First-principles data

We ran rev-vdW-DF2 on OCHCHCO adsorbed on Rh(100) and found that its smallest bond length between O of the adsorbate and Rh of the surface is 2.06 Å, its smallest bond length between C of the adsorbate and Rh of the surface is 2.00 Å, its longest O–C bond in the adsorbed species is 1.34 Å, its longest C-C bond length in the adsorbate is 1.45 Å and its longest C–H bond in the adsorbed species is 1.10 Å.